We ran r2SCAN on HSE06 geometries on Mg on Al's site next to Zr on Al's site in wurtzite AlN in P63mc (charge -1, spin 1/2, about Cs symmetry, nucleus: Al with 4 N at 1.86 to 1.91 Å, 3.3 Å from the atom with the most spin, mean of 2 alike) (remark: the isotropic part lacks core polarization) and found that its isotropic ²⁷Al HFCC is 12.3 MHz and its ²⁷Al anisotropic hyperfine constant b (A∥ = a + 2b) is 1.27 MHz.